C on a Si site at the Si-terminated NiSi2(111)/N-terminated TiN(111) coincidence interface (solute on an Si site, 1.7 Å from the interface, 0.88 nm²/solute, 7:12 matched surface cells, rotated 10.9°, TiN strained by -2.8%/-2.8%) was studied in r2SCAN (remark: not checked against measurements; an idealized interface, with no sites tried inside the TiN; the solute relaxes over 1 Å off that site), where its segregation energy from its most stable form, off the lattice sites beside an empty Si site, in bulk NiSi2 (negative if bound) equals -1.07 eV.